Calculated properties

compound	space group	system	method	remark	result
Au1 Hf1 Ti1	P4/nmm	-	LDA	-	electronic density of states near the Fermi level (within about 0.2 eV) 1.020 states/eV per atom
Ti2 W5	R-3m	-	OFR2	-	electronic density of states near the Fermi level (within about 0.2 eV) 0.824 states/eV per atom
Mg2 Pd2 Sn1	Immm	-	optB88-vdW	-	electronic density of states near the Fermi level (within about 0.2 eV) 0.404 states/eV per atom
Ni2 Pt3	C2/m	lattice parameters set to Rh3Ni2 values	LDA	-	electronic density of states near the Fermi level (within about 0.2 eV) 1.805 states/eV per atom; maximum spin magnetic moment on a single atom 0.000 μ_B
Ag1 Pt1 Ti6	Pm-3	-	HSE06	doubtful: the average over energy may be far from the value at the Fermi level itself, and can even change the other way	electronic density of states near the Fermi level (within about 0.2 eV) 0.712 states/eV per atom
Ag1 Cd2 Zn1	P4mm	-	AM05	-	electronic density of states near the Fermi level (within about 0.2 eV) 0.281 states/eV per atom; average Fermi velocity 11.08 10⁵ m/s
Ge1 Mn2 Pt1	P4/mmm	-	WC	-	electronic density of states near the Fermi level (within about 0.2 eV) 0.836 states/eV per atom; average Fermi velocity 2.473 10⁵ m/s; degree of spin polarisation around EF -51.78 %; maximum spin magnetic moment on a single atom 3.138 μ_B
Ca1 La2 Ru1 Y1	P4/mmm	-	HISS+SOC	-	electronic density of states near the Fermi level (within about 0.2 eV) 0.804 states/eV per atom
Ag1 Al2 Li1	P4/mmm	-	PBEsol	-	electronic density of states near the Fermi level (within about 0.2 eV) 0.307 states/eV per atom; average Fermi velocity 7.171 10⁵ m/s; intraband plasma frequency ωp (isotropic average) 6.095 eV; ωp (basal plane) 6.658 eV; Drude plasma energy ħω_p along the c axis 4.772 eV; direction-averaged ρλ 12.64 10⁻¹⁶ Ω m²
Co2 Ga3 Mn1	P4/mmm	-	LDA	-	electronic density of states near the Fermi level (within about 0.2 eV) 0.470 states/eV per atom; degree of spin polarisation around EF -11.84 %; maximum spin magnetic moment on a single atom 2.427 μ_B
Ag1 O2 Pd1	Pmna	-	HSE06	doubtful: a missing or small moment may come from starting with too little spin, or none	electronic density of states near the Fermi level (within about 0.2 eV) 0.302 states/eV per atom
TaHfW3	I4mm	on the lattice of TaNbW3	LDA	-	electronic density of states near the Fermi level (within about 0.2 eV) 0.744 states/eV per atom